First-principles data

Crystal; Symmetry; Method; Result
Tl2Cu(SeO4)2·6H2O Tutton's salt; -; r2SCAN+U; "sizes of spin moments (with spin-orbit coupling, Cu) 0.78 μB; net spin moment (with spin-orbit coupling) 1.00 μB per formula unit"
Li2AmF6; P-31m; DFT-r2SCAN; "sizes of spin moments (with spin-orbit coupling, Am) 4.35 μB; net spin moment (with spin-orbit coupling) 4.84 μB per formula unit"
Ni5Rh6Ir; Cmmm; DFT-r2SCAN; "sizes of spin moments (with spin-orbit coupling, Ni) 0.88 μB; sizes of spin moments (with spin-orbit coupling, Rh) 0.56 μB; sizes of spin moments (with spin-orbit coupling, Ir) 0.31 μB; net spin moment (with spin-orbit coupling) 7.63 μB per formula unit"
NaAgPuI6; P312; r2SCAN+U; sizes of spin moments (with spin-orbit coupling, Pu) 4.18 μB
LiCa2PuO6; P21/c; r2SCAN+U; "sizes of spin moments (with spin-orbit coupling, Pu) 1.12 μB; net spin moment (with spin-orbit coupling) 0.98 μB per formula unit"
BaAlOsO6; P312; DFT-r2SCAN; sizes of spin moments (with spin-orbit coupling, Os) 0.40 μB
NiRh3Pt4; C2/m; DFT-r2SCAN; "sizes of spin moments (with spin-orbit coupling, Ni) 1.11 μB; sizes of spin moments (with spin-orbit coupling, Pt) 0.19 μB; net spin moment (with spin-orbit coupling) 2.76 μB per formula unit"
NpTiI6; P-31m; r2SCAN+U+rVV10; "sizes of spin moments (with spin-orbit coupling, Np) 3.67 μB; sizes of spin moments (with spin-orbit coupling, Ti) 0.91 μB; net spin moment (with spin-orbit coupling) 2.88 μB per formula unit"